{"compound": "TiAlN₂", "space_group": "No. 141", "system": "helium trapped by the titanium vacancy, He next to 6 N, one Al atom moved from its own site to a site of Ti", "method": "RPBE on rescaled r2SCAN geometries", "remark": "not checked against measurements; the lone vacancy reconstructs, with one Al atom moved from its own site to a site of Ti", "binding energy Eb between the vacancy and the He interstitial (zero-point vibrations omitted, positive if binding is favourable) [eV]": 3.78, "Eb(He–vacancy) for interstitial He (positive = bound, incl. r²SCAN ZPE) [eV]": 3.82}
{"compound": "CoAl", "space_group": "No. 221", "system": "helium trapped by the cobalt vacancy, He next to 8 Al and 6 Co", "method": "RPBE on rescaled r2SCAN geometries", "remark": "not checked against measurements; run without spin, though r2SCAN would give the crystal moments", "binding energy Eb between the vacancy and the He interstitial (zero-point vibrations omitted, positive if binding is favourable) [eV]": 3.58, "Eb(He–vacancy) for interstitial He (positive = bound, incl. r²SCAN ZPE) [eV]": 3.58}
{"compound": "TiSi2", "space_group": "Cmcm", "system": "He trapped at a vacancy of Ti, He next to 10 Si", "method": "RPBE on rescaled r2SCAN geometries", "remark": "not checked against measurements", "binding energy Eb between the vacancy and the He interstitial (zero-point vibrations omitted, positive if binding is favourable) [eV]": 2.72, "Eb(He–vacancy) for interstitial He (positive = bound, incl. r²SCAN ZPE) [eV]": 2.75}
{"compound": "CoSi2", "space_group": "Fm-3m", "system": "He trapped at a vacancy of Co, He next to 8 Si and 5 Co", "method": "r²SCAN", "remark": "not checked against measurements; a site further from the vacancy may bind it more", "binding energy Eb between the vacancy and the He interstitial (zero-point vibrations omitted, positive if binding is favourable) [eV]": -0.03, "ZPE-corrected binding energy of interstitial helium to the vacancy (positive for attraction) [eV]": -0.03}